DFT results

crystal; space group; case; method; remark; result
alpha-GaN; -; pair made of Ca at the Ga position and Cd at the Ga position, net spin 1 μB at charge -1 and 0 μB at charge -2, in a metastable form at charge -2; DD-r2SCAN; "the pair isn't bound at some charges; such values missed their lab check"; "free-to-bound emission linewidth at 0 K (electron capture in charge state -1) 0.39 eV; PL FWHM (0 K, hole capture, initial charge -2) 0.35 eV"
β-Si3N4; P63/m; interstitial Ta, net spin 2 μB at charge +3 and 3 μB at charge +2; HISS; such values missed their lab check; free-to-bound emission linewidth at 0 K (electron capture in charge state +3) 0.53 eV
diamond (C); -; O substitutional, net spin 1 μB at charge -1 and 0 μB at charge -2; HISS; such values missed their lab check; PL FWHM (0 K, hole capture, initial charge -2) 0.24 eV
diamond cubic Si; -; pair made of a Bi substitutional and N at an interstitial site, net spin 0 μB at charge +2 and 1 μB at charge +1; HSE06 hybrid DFT; such values missed their lab check; free-to-bound emission linewidth at 0 K (electron capture in charge state +2) 0.07 eV
bixbyite In2O3; Ia-3; Re on In's site, on the In site with 6 O neighbours at a mean 2.19 Å, net spin 1 μB at charge +3 and 2 μB at charge +2; HISS; "the host also self-traps holes; such values missed their lab check"; PL FWHM (0 K, hole capture, initial charge +2) 0.50 eV
rhombohedral LaAlO3; R-3c, rhombohedral; Fe at the Al position, net spin 3 μB at charge +2 and 2 μB at charge +1; HSE06 hybrid DFT; "the spin is unsure; such values missed their lab check"; free-to-bound emission linewidth at 0 K (electron capture in charge state +2) 0.47 eV
monoclinic Ga2O3; -; pair made of Ti at the Ga position and H at an interstitial site, on the Ga site with 6 O neighbours at a mean 2.00 Å, net spin 0 μB at charge +2 and 1 μB at charge +1, in a metastable form at charge +1; DD-r2SCAN; "the pair isn't bound at some charges; the host also self-traps holes; such values missed their lab check"; PL FWHM (0 K, hole capture, initial charge +1) 0.60 eV
HfZrO4; Pc, monoclinic; pair made of Sc at the Hf position and an O-site vacancy, on the O site with 2 Hf + 1 Zr neighbours at a mean 2.11 Å, net spin 0 μB at charge +1 and 1 μB at charge 0; DD-r2SCAN; "the host also self-traps holes; such values missed their lab check"; PL FWHM (0 K, hole capture, initial charge 0) 0.53 eV
cubic Y2O3; Ia-3, cubic; Zn at the Y position, on the Y site with 6 O neighbours at a mean 2.28 Å, net spin 0 μB at charge -1 and 1 μB at charge -2; DD-r2SCAN; "it has rearranged away from the named sites; one charge is never the lowest (negative U); one vibration describes it poorly; the host also self-traps holes; such values missed their lab check"; PL FWHM (0 K, hole capture, initial charge -2) 0.50 eV
4H-SiC; P63mc; P on Si's site next to a vacancy of C, on the quasi-cubic site of C and the quasi-cubic site of Si, net spin 1 μB at charge +2 and 0 μB at charge +1, in a metastable form at charge +1; r2SCAN meta-GGA; such values missed their lab check; free-to-bound emission linewidth at 0 K (electron capture in charge state +2) 0.37 eV
B4 ZnO; -; pair made of Ag at the Zn position and a Zn-site vacancy, net spin 1 μB at charge -2 and 0 μB at charge -3; HSE06 hybrid DFT; "the pair isn't bound at some charges; such values missed their lab check"; PL FWHM (0 K, hole capture, initial charge -3) 0.35 eV
monoclinic ZrO2; P21/c; As on O's site, on the O site with 4 Zr neighbours at a mean 2.21 Å, net spin 1 μB at charge +4 and 0 μB at charge +3; HISS; "it has rearranged away from the named sites; one charge is never the lowest (negative U); the host also self-traps holes; such values missed their lab check"; PL FWHM (0 K, hole capture, initial charge +3) 0.51 eV